DFT results

PET-OMat-S (machine-learned potential) predicts that InN₂Y [No. 166] has an elastic constant C44 of 59.97 GPa, a Poisson's ratio (Hill average) of 0.292, a longitudinal speed of sound in a polycrystal of 5.989 km/s, a transverse speed of sound in a polycrystal of 3.244 km/s and an elastic Debye temperature of 448.9 K.
PET-MAD-S 1.6+D3(BJ) (machine-learned potential) gives willemite-II silicon nitride (under uniaxial strain of +2.4% in the [001] direction, other dimensions fixed) an energy relative to the unstrained cell of 6.296 meV/atom and a uniaxial stress, positive in tension of 8.884 GPa.
GW (G0W0 from PBE) gives A-lanthanum oxide a calculated band gap of 5.2 eV. Experimentally, it has a band gap of 6.0 eV.
DFT (PBEsol) gives high quartz (silica) (under biaxial strain of +1% in the (0001) plane, other dimensions fixed) an electron effective mass of 0.52 electron masses. Experimentally, SiO2 (amorphous) has an electron mass of 0.5 m_e (film, tunnelling effective mass, thermally grown thin oxide, Fowler-Nordheim tunnelling).
GLLB-SC predicts that ZrBr₄ (zirconium tetrabromide) [No. 13] (-1.5% biaxial strain parallel to (001)) (remark: doubtful) has a hole mass (harmonic mean over directions) of 1.275 m_e.
DFT (r2SCAN) gives Br₃Cu₂ [No. 167] a magnetic moment of 0.2 μB per atom.
DFT (r2SCAN) predicts that BaNi2V2O8 [R-3] has a magnetic moment of 0.0 μB per atom.
MACE-MPA-0+D3(BJ) (machine-learned potential) predicts that HgS₂Zn [No. 186] (+0.8% uniaxial deformation along [112̄0]) has a volume of 23 Å³ per atom.
DFT (LDA) predicts that ScCl₃ (scandium chloride) [No. 148] (+1.5% biaxial strain parallel to (0001)) (remark: doubtful) has an electron effective mass of 3.49 electron masses.
GLLB-SC predicts that MgPbS₂ [No. 59] (-1% uniaxial deformation along [100]) has a calculated band gap of 2.0 eV.
DFT (PBEsol) predicts that LiCaIn2 [F-43m] has a lattice constant a of 7.171 Å, a density of 4.983 g/cm³ and a mean distance to the nearest neighbour of 3.105 Å.
SevenNet-0 (machine-learned potential) predicts that TiRhAl2 [I4/mmm] (remark: doubtful) has a volume of 15 Å³ per atom.
LAK predicts that Hg₃As₂ (mercury(II) arsenide) [No. 224] has a density of states within about 0.2 eV of the Fermi level of 0.347 states/eV per atom.
CHGNet 0.3.0 (machine-learned potential) predicts that CdIn [No. 187] (remark: without LO-TO splitting) has a highest zone-center phonon of 37 cm⁻¹.
PET-OMat-S (machine-learned potential) predicts that TaMoCo6 [P-6m2] (-2.25% biaxial strain in the (0001) plane) has an energy relative to the unstrained cell of 19.59 meV/atom and a mean in-plane stress, positive in tension of -12.48 GPa.
PET-OMat-S (machine-learned potential) gives TaVB2 [R-3m] (remark: without LO-TO splitting) a highest zone-center phonon of 675 cm⁻¹.
PBE+U gives NaO₆SbV₂ [No. 99] a formation energy of -2.3 eV per atom.
PET-OMat-S (machine-learned potential) gives ilmenite-type MnGeO3 [R-3] (+2.4% biaxial strain in the (0001) plane) an energy relative to the unstrained cell of 13.90 meV/atom and a mean in-plane stress, positive in tension of 8.231 GPa.
GFN1-xTB (tight binding) gives Ga3AlP4 [R3m] (+2.25% shear strain between [1-100] and [11-20]) an energy relative to the unstrained cell of 1.482 meV/atom and a shear stress of 0.951 GPa.
DFT (PBE) gives C₂SiZr [No. 186] a volume of 13 Å³ per atom.
DFT (LDA) predicts that La₃Sc [No. 44] (-2.4% uniaxial deformation along [010]) (remark: doubtful: the average over energy may be far from the value at the Fermi level itself, and can even change the other way) has a density of states within about 0.2 eV of the Fermi level of 1.856 states/eV per atom.
DFT (PBEsol) predicts that Mg₂O₆SiSn [No. 8] has a calculated band gap of 2.1 eV.
rSCAN gives AlCu₂GaO₄ [No. 164] (at the lattice parameters of Cu₂InAlO₄) (remark: doubtful) a hole mass (harmonic mean over directions) of 4.025 m_e.
MACE-MPA-0 (machine-learned potential) gives Sr2NbPbO6 [P4/mmm] an elastic constant C44 of 37.65 GPa, a Poisson's ratio (Hill average) of 0.304, a longitudinal speed of sound in a polycrystal of 5.470 km/s, a transverse speed of sound in a polycrystal of 2.902 km/s and an elastic Debye temperature of 387.2 K.